## TiCrCl6, 2D form
r²SCAN results
ionization potential: 5.59 eV

## ScInS3, 2D form, in the unit cell of ScInSe3
GGA-PBE results
remark: doubtful
ionization potential: 5.56 eV

## HfZrSiGeTe8, 2D form, uniaxial Δa/a_0 = +2%, with a the shortest lattice vector
GGA-PBE results
ionization potential: 4.87 eV

## CdBi2Te4, sheet, on the lattice of MnBi2Te4
WC results
ionization potential: 5.15 eV

## BiSbSeTe2, 2D form
r²SCAN results
remark: doubtful
ionization potential: 5.36 eV

## Sn2SSe3, sheet
DFT-LDA results
remark: doubtful
ionization potential: 6.30 eV

## ZrSn2S6, 2D form
r2SCAN+rVV10 results
ionization potential: 6.92 eV

## Bi2InSbTe6, sheet
r²SCAN results
remark: doubtful
ionization potential: 5.55 eV

## MoO2Br2, sheet, -0.5% biaxial strain in its plane
GGA-PBE results
ionization potential: 6.93 eV

## GeSb2S4, 2D form
HSE03 results
remark: doubtful
ionization potential: 5.07 eV

## ScSbSeTe2, 2D form
GGA-PBEsol results
remark: doubtful
ionization potential: 5.68 eV

## SnCdSe2, 2D form, uniaxial Δa/a_0 = +3%, with a the shortest lattice vector
GGA-PBE results
remark: doubtful
ionization potential: 5.48 eV

## germanium monophosphide, 2D form, ε_biax = -0.5% in plane
DFT-LDA results
ionization potential: 5.84 eV

## BiAsS3, 2D form, in the unit cell of BiSbS3
GGA-PBEsol results
ionization potential: 6.00 eV

## stannic selenide, 2D form, in the unit cell of SnS2
GGA-PBE results
ionization potential: 5.57 eV

## Bi2Al2As3I3, 2D form
HSE results
remark: doubtful
ionization potential: 5.51 eV